Simulation summary

* CsH$_4$MnO$_2$F$_4$ in C2/c, neutral missing hydrogen atom (site 2 of 2), 24 atoms per supercell: DD-RSH-CAM (remark: doubtful) theoretical widest gap near the Fermi level 7.272 eV
* SrAl in Cmcm, neutral missing aluminum atom (10-fold site), 32 atoms per supercell: DFT (PBEsol) density of states within about 0.4 eV of the Fermi level 0.728 states/eV per atom
* K$_2$VCl$_3$F in Immm, (010) surface plane, 4.9 Å thick: HSE06 hybrid DFT (remark: not the ground state) theoretical band gap 3.1 eV
* LiMg$_2$Ni$_3$H$_9$ in P-3m1: SevenNet-0 (machine-learned potential) highest zone-centre vibration of the computed cell 1474 cm⁻¹, energy of mixing from LiNiH3 and MgNiH3 in the Pm-3m structure -23.47 meV/atom
* L12 MnNi$_3$, tin incorporated on the manganese sublattice, Sn doping level: 12.5%: r2SCAN meta-GGA density of states within about 0.4 eV of the Fermi level 0.593 states/eV per atom, spin polarisation near the Fermi level -31.64 %, net spin moment of the cell 39.35 μB, largest spin moment on one atom 3.654 μB
* BaIr$_2$Sn$_2$ in P4/nmm: DFT (PBEsol) lowest optical phonon at the zone centre (negative if imaginary) 46.18 cm⁻¹
* In$_2$Ga$_2$N$_3$As in P3m1, germanium incorporated on the arsenic sublattice, 1 out of 4: DFT-LDA density of states within about 0.4 eV of the Fermi level 0.096 states/eV per atom
* TaW$_3$S$_5$Se$_3$ in P1, antimony incorporated on the selenium sublattice (site 3 of 3), 1 out of 6: r2SCAN+D3(BJ) density of states within about 0.4 eV of the Fermi level 0.385 states/eV per atom
* ScInAlN3 in C2/c, (010) surface, 14.0 Å film: HSE06 hybrid DFT theoretical smallest direct gap 0.701 eV
* CsLiCdO2 in C2/m: mBJ mean electron effective mass 0.44 electron masses
* In$_2$AlN$_2$As in Imm2, tin incorporated on the indium sublattice, 1 out of 10: r2SCAN meta-GGA substitution energy 1.1 eV
* TaPt$_4$Zn$_3$ in P4/mmm, gallium incorporated on the zinc sublattice (site 2 of 2), Ga doping level: 8.33%: r2SCAN meta-GGA mean distance from the doped site to its 12 nearest neighbours 2.737 Å, change in volume per atom 0.319 %
* Ca$_4$AuBi$_3$ in P4/mmm, mercury incorporated on the gold sublattice, 1 out of 4: HISS density of states within about 0.4 eV of the Fermi level 0.246 states/eV per atom
* In$_5$AlAs$_6$ in P31m, (10-10) surface plane, 12.7 Å thick: N12-SX theoretical smallest direct gap 1.581 eV
* Ti$_2$Si in I4/mcm, (100) surface plane, 12.2 Å thick: PET-MAD-S 1.6 (machine-learned potential) surface energy 2.9 J/m²
* half-Heusler TiPtGe in F-43m, Cr substituting for Ge, 1 in 8: PBEsol+DMFT largest lasting moment of a d shell in the paramagnet 3.985 μB, largest instantaneous moment of a d shell 4.137 μB